First-principles data

## gas-phase reaction [AlCl2(NMe2)]2 → 2 AlCl2(NMe2)
ωB97M-V//PBE0-D3(BJ) results
remark: not checked against measurements
dissociation enthalpy at 298 K: 277.0 kJ/mol
Gibbs energy of reaction at 298 K and 1 bar: 213 kJ/mol
Gibbs energy of reaction at 500 K and 1 bar: 169 kJ/mol
Gibbs energy of reaction at 700 K and 1 bar: 127 kJ/mol

## gas-phase reaction Al2(CH3CH2CH2CH2)2(CH3)4 → 2 Al(CH3CH2CH2CH2)(CH3)2
optB88-vdW//PBE0-D3(BJ) results
remark: not checked against measurements
dissociation enthalpy at 298 K: 78.6 kJ/mol

## the gas-phase reaction [V(NCO)4]2 → 2 V(NCO)4
r²SCAN-D4//PBE0-D3(BJ) results
remark: not checked against measurements; a ground state's spin is unsure
dissociation enthalpy at 298 K: 57.5 kJ/mol

## gas-phase reaction [Y(NH2)3]2 → 2 Y(NH2)3
CCSD(T)//PBE0-D3(BJ) results
remark: not checked against measurements
dissociation enthalpy at 298 K: 292.2 kJ/mol

## the gas-phase reaction [AlMe2(NEt2)]2 → 2 AlMe2(NEt2)
PBE0-D3(BJ) results
remark: not checked against measurements
dissociation enthalpy at 298 K: 231.9 kJ/mol
reaction entropy at 298 K and 1 bar: 259 J/(mol K)

## gas-phase reaction Mo2O4Cl4 → 2 MoO2Cl2
r²SCAN-D4//PBE0-D3(BJ) results
remark: not checked against measurements
dissociation enthalpy at 298 K: 25.0 kJ/mol

## gas-phase reaction [Zn(OH)2]2 → 2 Zn(OH)2
ωB97M(2)//PBE0-D3(BJ) results
remark: not checked against measurements
dissociation enthalpy at 298 K: 150.1 kJ/mol

## the gas-phase reaction [Zn(NEt2)2]2 → 2 Zn(NEt2)2
r²SCAN-D4//PBE0-D3(BJ) results
remark: not checked against measurements
dissociation enthalpy at 298 K: 129.6 kJ/mol

## gas-phase reaction [WMe5]2 → 2 WMe5
ωB97M-V//PBE0-D3(BJ) results
remark: not checked against measurements; unsure, as CCSD(T) disagrees
dissociation enthalpy at 298 K: 19.4 kJ/mol
Gibbs energy of reaction at 298 K and 1 bar: -65 kJ/mol
Gibbs energy of reaction at 500 K and 1 bar: -120 kJ/mol
Gibbs energy of reaction at 700 K and 1 bar: -174 kJ/mol

## gas-phase reaction [Zr(SH)4]2 → 2 Zr(SH)4
ωB97M(2)//PBE0-D3(BJ) results
remark: not checked against measurements
dissociation enthalpy at 298 K: 151.6 kJ/mol

## gas-phase reaction [La(NEtMe)3]2 → 2 La(NEtMe)3
ωB97M-V//PBE0-D3(BJ) results
remark: not checked against measurements
dissociation enthalpy at 298 K: 211.9 kJ/mol
Gibbs energy of reaction at 298 K and 1 bar: 151 kJ/mol
Gibbs energy of reaction at 500 K and 1 bar: 106 kJ/mol
Gibbs energy of reaction at 700 K and 1 bar: 61 kJ/mol

## the gas-phase reaction [Cu(OtBu)]2 → 2 Cu(OtBu)
r²SCAN-D4//PBE0-D3(BJ) results
remark: not checked against measurements
dissociation enthalpy at 298 K: 249.2 kJ/mol